Simulation summary

Task: estimate the DFT (r2SCAN) result for Mg2PdAu2 (space group C2/m).
Answer: EFG Vzz (Mg) 0.78 ×10²¹ V/m², EFG asymmetry (Mg) 0.06, magnitude of the Mg quadrupole coupling constant 3.73 MHz, max. NQR freq. (Mg) 1.12 MHz, EFG Vzz (Pd) -6.22 ×10²¹ V/m² and EFG asymmetry (Pd) 0.07

Task: estimate the DFT (r2SCAN) result for ZrRuB4 (space group Pbam).
Answer: EFG Vzz (Zr) 1.97 ×10²¹ V/m², EFG asymmetry (Zr) 0.98, magnitude of the Zr quadrupole coupling constant 8.39 MHz, max. NQR freq. (Zr) 2.23 MHz, EFG Vzz (Ru) 0.85 ×10²¹ V/m² and EFG asymmetry (Ru) 0.22

Q: What does DFT (r2SCAN) give for Y2CoRhB2N2 (space group P-4m2)?
A: The EFG Vzz (Rh) is 11.8 ×10²¹ V/m², the EFG asymmetry (Rh) is 0.00, the EFG Vzz (B) is -0.90 ×10²¹ V/m², the EFG asymmetry (B) is 0.15, the magnitude of the B quadrupole coupling constant is 0.884 MHz and the max. NQR freq. (B) is 0.444 MHz.

Task: estimate the DFT (r2SCAN) result for L10-ordered MnGa.
Answer: EFG Vzz (Mn) 4.96 ×10²¹ V/m², EFG asymmetry (Mn) 0.00, magnitude of the Mn quadrupole coupling constant 39.5 MHz, max. NQR freq. (Mn) 11.9 MHz, EFG Vzz (Ga) -4.00 ×10²¹ V/m² and EFG asymmetry (Ga) 0.00